MACE-MPA-0+D3(BJ) (machine-learned potential) gives ZrSnS₄ in P2/m a lowest Γ-point phonon frequency excluding acoustic modes (imaginary reported as negative) of 61.34 1/cm.
PET-OMat-S (machine-learned potential) gives LiNiCdIn in F4̄3m a lowest Γ-point phonon frequency excluding acoustic modes (imaginary reported as negative) of 122.6 1/cm.